Computed values

At the r2SCAN meta-GGA level, an O vacancy (charge +1; the missing O was bonded to 1 In and 2 Zn; nearest metals Zn at 1.7 Å, In at 2.2 Å, Zn at 2.3 Å, Zn at 3.7 Å and In at 4.0 Å) in amorphous InGaZnO4 of low density (5.24 g/cm³) (remark: not checked against measurements; a learned potential made the glass; this form is never the stable one in HSE06) shows a standard deviation of the whole ESR pattern from In, Ga and H hyperfine splittings of 303.3 mT, a standard deviation of the whole ESR pattern from In, Ga and H hyperfine splittings (without the nucleus that adds most) of 11.2 mT and a participation ratio of the spin (as a share of a cell of about 170 atoms) of 0.044.
At the r2SCAN meta-GGA level, an O vacancy holding one H (charge 0; as H on metal; the missing O was bonded to 2 Ga; nearest metals Ga at 1.2 Å, Ga at 2.2 Å, Ga at 3.2 Å, Ga at 3.5 Å and Ga at 3.5 Å) in a-Ga$_2$O$_3$ (remark: not checked against measurements; a learned potential made the glass; this form is never the stable one in HSE06) shows a standard deviation of the whole ESR pattern from In, Ga and H hyperfine splittings of 61.2 mT, a standard deviation of the whole ESR pattern from In, Ga and H hyperfine splittings (without the nucleus that adds most) of 11.1 mT and a participation ratio of the spin (as a share of a cell of about 180 atoms) of 0.025.